Computed values

Within r²SCAN+U, TaNiLi4O6 in C2, #5 is found to have a conduction-band effective mass of 4.30 m_e.
Within r²SCAN, Yb2O2CN2 in P-3m1, #164 is found to have an Yb local moment of 0.93 μB and an O local moment of 0.04 μB.
Within r²SCAN, CaLa3Pt8 in R3m is found to have an incompressibility of 154 GPa.
Within r²SCAN, Sc8CO3N4 in R-3m, #166 is found to have a minimum Sc–N interatomic distance of 2.21 Å, a minimum Sc–C interatomic distance of 2.24 Å and a minimum Sc–O interatomic distance of 2.27 Å.
Ta4MnPt5 in P4/mmm was studied in r²SCAN, where its average Bader volume of Ta equals 13.4 Å³, its average Bader volume of Mn equals 10.6 Å³ and its average Bader volume of Pt equals 18.9 Å³.
Al9Rh4Sc11 in Cmmm, #65 was studied in r²SCAN, where its volume equals 19 Å³ per atom.
AgPt5Sc6 in Immm, #71 was studied in r²SCAN, where its N(EF) with SOC equals 0.61 per eV per atom.
Ba3RbSbO6 in R-3c, #167 was studied in r²SCAN, where its electron effective mass for density of states calculations equals 0.43 m_e, its effective conduction band density of states (300 K) equals 7.1e+18 cm⁻³, its spacing of the two lowest CBs equals 0.62 eV, its mh* equals 6.7 m_e, its valence band DOS mass equals 15 m_e and its effective density of states in the valence band at 300 K equals 1.4e+21 cm⁻³.
C11H6Li2N6O in Ima2 was studied in r²SCAN+rVV10, where its mh* along c equals 17 m_e.
CdMg3Cs4F12 in R-3m, #166 was studied in r²SCAN shifted to the HSE06 gap, where its real part of the refractive index at 589 nm with the electric field perpendicular to c equals 1.51 and its refractive index along the c axis at 589 nm equals 1.50.
Within r²SCAN+rVV10, Ba4GeI3 in P2/c, #13 is found to have a Ba 5p electron count per atom (filled states) of 6.0, a band center ε_5p − EF of occupied Ba states of -14.77 eV, a Ge 4s electron count per atom (filled states) of 1.7, a band center ε_4s − EF of occupied Ge states of -7.32 eV, a Ge 4p electron count per atom (filled states) of 4.4 and a band center ε_4p − EF of occupied Ge states of -1.12 eV.
Within r²SCAN, PdSbSe in P213 (remark: metallic, and in good metals electrons carry most of the heat) is found to have an electronic heat conductivity λe at 300 K by the Wiedemann–Franz–Lorenz law of 16 W/m-K, a bulk-to-shear modulus ratio of 2.59, a longitudinal sound velocity of 4.20 km/s, a shear-wave speed cs of 2.12 km/s, a vm of 2.38 km/s, a T_Debye of 254 K and a κph,min of 0.60 W/m-K.